r2SCAN+D4+SOC predicts that CuCd5 (space group No. 47) has a volume of 19.3 Å³/atom.
SG4 predicts that Sn3AgLa2 (space group No. 8) has a volume of 26.4 Å³/atom.
TM gives WV3C4 (space group Pmm2) a density of states within about 0.2 eV of the Fermi level of 0.946 states/eV per atom.
HSE predicts that Sn2F3Br (space group No. 63) has a computed band gap of 3.46 eV.
HSE gives Co4W2NbZrTa4 (space group No. 38) a computed band gap of 0.00 eV.
rVV10 gives 1T-TiSe2 (space group No. 164) a lowest optical phonon at the zone centre (negative if imaginary) of 132.1 cm⁻¹.
GGA-PBEsol predicts that GaCuAg (space group No. 9) (remark: without LO-TO splitting) has a highest zone-center phonon frequency of 209 cm-1.
GGA-PBEsol predicts that CaBaAsBr (space group No. 166) has a formation energy of -1.62 eV/atom.
GGA-PBEsol predicts that ZrMgSb (space group No. 129) (remark: without LO-TO splitting) has a highest zone-center phonon frequency of 253 cm-1.
WC predicts that W2InCsO8 (space group No. 164) ((10-10) in-plane biaxial strain of -1%) has an energy relative to the unstrained cell of 0.616 meV/atom and a mean in-plane stress, positive in tension of -0.462 GPa.
BLYP gives AlGa4Ni6Si (space group No. 139) (remark: doubtful: it includes the strain energy of another functional's geometry) a formation energy of -0.21 eV/atom.
r2SCAN+D3(BJ) predicts that CaSc2O4 (space group Fd-3m) has a static dielectric constant of 15.8.
GGA-PBEsol gives Al7Ir (space group No. 47) a volume of 15.2 Å³/atom.
MACE-MPA-0 (machine-learned potential) predicts that Ca8N2P2TeSe (space group No. 38) has a lowest optical phonon at the zone centre (negative if imaginary) of -48.22 cm⁻¹.
MACE-MPA-0 (machine-learned potential) predicts that BaRhGa3 (space group I4mm) (remark: without LO-TO splitting) has a highest zone-center phonon frequency of 165 cm-1.
DFT-LDA gives SnCdF6 (space group No. 225) (pressure: 16 GPa) a mean electronic relative permittivity of 2.107, a long-wavelength refractive index (mean over directions) of 1.452 and a birefringence (extraordinary less ordinary index) of 0.000.